r2SCAN run on tetragonal protactinium manganese silicide (PaMnSi3) (space group I4mm, No. 107) finished: volume per atom = 16 Å³/atom
r2SCAN run on monoclinic Fe3Li3O12Te2 (space group P2, No. 3) finished: volume per atom = 10 Å³/atom
r2SCAN run on orthorhombic lanthanum palladium silicide (LaPd3Si2) (space group Imma, No. 74) finished: volume per atom = 17 Å³/atom
HSE06 run on monoclinic lithium uranium sulfide (Li2US3) (space group C2/m, No. 12) finished: volume per atom = 20 Å³/atom